intermediate of the gas-phase ligand exchange Mo(CH2CHCH2)Cp(CO)2 + GeH4 → MoHCp(CO)2 + GeH3CH2CHCH2, singlet, whose only reacting bonds are the old Mo-C and the new Mo-H by ωB97X-D3(BJ) → Ge–C separation for the bond created by the reaction 3.03 Å, MBO of the Ge–C bond that forms in the reaction 0.02